Calculated properties

According to rev-vdW-DF2, an ordered monolayer of the carboxylic acid C7HF5O2 (R-COOH → RCOO* + H*, R = pentafluorophenyl, H* on a surface anion) on bare α-Al2O3(0001) (3.41 molecules per nm², 2 per cell) (remark: this kind of calculation missed its lab check; such tilts were far too large) has a mean tilt of the tails from the surface normal of 34 degrees. According to r2SCAN+rVV10, an In atom (bonded to 3 N, and to O of the surface) of intact adsorbed In(NMe2)3 on amorphous InGaZnO4 with 6.9 OH groups/nm² (surface concentration Γ = 0.86 nm⁻²) (remark: one small patch, and a learned potential made the glass; the surface is metastable, as it has a lower form) has a shortest bond length In-N of 2.09 Å, a longest bond length In-N of 2.22 Å, a bond length In-O (to the surface) of 2.09 Å and a height above the adsorbate-free surface's top heavy atom of 0.1 Å. At the r2SCAN+rVV10 level, a gain peak (mostly the C-H stretch of CH3 bonded to N; the lower in wavenumber of 2 such) in the infrared difference spectrum (after less before, reacting groups only, field normal to the surface, 20 cm-1 line width) of the step SiMe3(NMe2) → SiMe3* + NMe2* on pristine Al(111) slab (1.1 nm² per periodic cell) (remark: not checked against measurements; the product may have lower forms) shows an infrared intensity gained (per cell, as that of one line of the same height) of 23 km/mol. At the r2SCAN with semicore states level, a Ga atom (bonded to 4 O at 1.80 to 1.90 Å) in amorphous In-Ga-Zn oxide (In:Ga:Zn = 2:3:1) (defect-free, quenched sample 8) (remark: such values missed their lab check; a learned potential made the glass; the sign means little, as η is near 1) shows a quadrupole coupling C_Q of ⁷¹Ga of 15.3 MHz. At the PBEsol ΔSCF on r2SCAN geometries level, a Sr–H defect pair (Sr_La–H_i) in rhombohedral LaAlO3 (charge 0, atom: Sr with 1 H at 2.27 Å, 12 O at 2.53 to 2.97 Å and 1 Al at 3.13 Å, part of the defect) (remark: such values missed their lab check, which had only other elements) shows a core-level Sr 3d binding-energy shift (relative to Sr on La's site at charge -1) of 0.12 eV. According to r2SCAN on HSE06 geometries, a Mn–N defect pair (Mn_Ga–N_i) in hexagonal GaN (charge +1, spin 2, about Cs symmetry, nucleus: Ga with 4 N at 1.90 to 2.01 Å, 3.44 Å from the atom with the most spin, mean of 2 alike) (remark: a state with opposed spins is lower; not HSE06's ground state; the isotropic part lacks core polarization; in a test radical the isotropic part was over 25% off the all-electron value) has an isotropic ⁶⁹Ga hyperfine coupling a of 17.8 MHz and an axial ⁶⁹Ga hyperfine coupling b (A∥ = a + 2b) of 5.21 MHz. According to HSE06-D3(BJ)//r2SCAN+rVV10, the ligand transfer F* + Si(CH3)3(NMe2) → NMe2* + SiF(CH3)3, which hands NMe2 to a top In atom (originally bonded to 6 F) on (01-12) surface of InF3 (1.17 nm² slab cell) (remark: not checked against measurements) has an adsorption energy before reaction (negative if bound) of -0.97 eV, a reaction energy (from the separated reactants to the separated products) of -0.81 eV and a reaction energy (from the separated reactants to the adsorbed products, before desorption) of -0.72 eV. According to PBEsol on HSE06 geometries, a Si–H defect pair (Si_Hf–H_i) in hafnon (HfSiO4) (+2 charge state, S = 1/2, symmetry close to C1) has a net spin on all the H atoms of 0.00 electrons, a net spin on all the Hf atoms of -0.01 electrons, a net spin on all the O atoms of 1.03 electrons and a net spin on all the Si atoms of -0.01 electrons. According to r2SCAN+rVV10, the etch step (*O)2SiF2 + HF(g) + HF(g) → (*O)SiF3 + *OH + HF(g) (HF breaking the Si-O back bond, with a second HF as the proton's relay; once the site has reacted with 1 HF) on a-SiO2 (1.4 free OH nm⁻²) (central Si with r(Si–F) = 1.58, 1.58 Å and r(Si–O) = 1.59, 1.61 Å before reaction, scissile bond 1.59 Å, A_cell = 1.45 nm²) (remark: one patch of a glass that a learned potential made; one site of one small amorphous model; the surface is metastable, as it has a lower form) has a highest occupied level of the slab (before the step, relative to vacuum) of -8.19 eV and a lowest unoccupied level of the slab (before the step, relative to vacuum) of -2.19 eV. At the DFT-HSE06 level, Ba on Hf's site next to Ta on Hf's site in monoclinic HfO2 in P21/c (net spin 0 μB at charge +1 and 1 μB at charge 0) (remark: one charge is never the lowest (negative U)) shows a mass-weighted displacement ΔQ between the charge states (+1/0) of 4.72 amu^½ Å and a largest displacement of an atom between the charge states (+1/0) of 0.45 Å. At the r2SCAN ΔSCF level, Cl on Te's site in zinc-blende CdTe in F-43m (charge +1, atom: Te with 4 Cd at 2.80 to 2.87 Å, 4.6 Å from the defect) (remark: such values missed their lab check, which had only other elements) shows a core-level Te 3d binding-energy shift (relative to the perfect crystal) of 0.31 eV, an initial-state part of the Te 3d shift (relative to the perfect crystal) of 0.31 eV and a final-state (screening) part of the Te 3d shift (relative to the perfect crystal) of 0.00 eV. According to optB88-vdW//rev-vdW-DF2, the reaction Rh(MeCp)(chd)* → Rh(MeCp)* + chd* on Rh(111) precovered with 7.6 CO per nm² (1.57 nm² cell, chd: 1,3-cyclohexadiene) (remark: the same calculation in rev-vdW-DF2 missed its lab check on clean surfaces' barriers; the barrier may be too high, as the path starts above the reactants' lowest state) has an activation barrier from the adsorbed reactant of 1.16 eV. At the G0W0@ωB97X-D3(BJ)//ωB97X-D3(BJ) level, gaseous InMe2(NEt2) (name: (diethylamido)dimethylindium) (remark: not checked against measurements) shows a binding energy of occupied level 8 (counted from the highest, with levels of like energy grouped) of 13.9 eV, a binding energy of occupied level 9 (counted from the highest, with levels of like energy grouped) of 14.5 eV, a binding energy of occupied level 10 (counted from the highest, with levels of like energy grouped) of 15.5 eV, a binding energy of occupied level 11 (counted from the highest, with levels of like energy grouped) of 16.1 eV, a binding energy of occupied level 12 (counted from the highest, with levels of like energy grouped) of 18.4 eV and a binding energy of occupied level 13 (counted from the highest, with levels of like energy grouped) of 20.4 eV. At the HSE06 on r2SCAN geometries level, an O atom (bonded to 3 Ga; 2.85 Å from the defect) at an O vacancy (charge 0; the missing O was bonded to 3 Ga; nearest metals Ga at 1.5 Å, Ga at 1.5 Å, Ga at 2.0 Å, Ga at 3.2 Å and Zn at 3.3 Å) in amorphous Ga-Zn oxide (Ga:Zn = 5:1) (remark: such values missed their lab check; a learned potential made the glass) shows a quadrupole coupling C_Q of ¹⁷O of 6.29 MHz. At the rev-vdW-DF2//r2SCAN+rVV10 level, the ligand transfer F* + TiCl4 → Cl* + TiFCl3, which hands Cl to a top Zr atom (originally bonded to 5 F and 3 O; already with 1 Cl in place of as many F) on fluorinated monoclinic ZrO2(-111), with 18.0 F per nm² (1.33 nm² cell) (remark: not checked against measurements; the starting surface has a lower form; the surface is metastable, as it has a lower form) shows an adsorption energy before reaction (negative if bound) of -0.38 eV and a reaction energy (from the separated reactants to the adsorbed products, before desorption) of 0.03 eV. At the r2SCAN+rVV10 level, a bilayer of GaSe-type In2SeTe (Se-In-In-Te from the bottom) with its upper layer shifted 7/12 of the cell's long diagonal from AbbA AbbA stacking (sites lettered from the bottom, anions in capitals, AbbA BccB is at 1/3) (remark: not checked against measurements) shows an energy relative to AbbA BccB stacking of 14.05 meV per unit cell, an interlayer spacing between the facing atomic planes of 3.339 Å and an electrostatic potential step (vacuum above minus below) of 520.4 mV.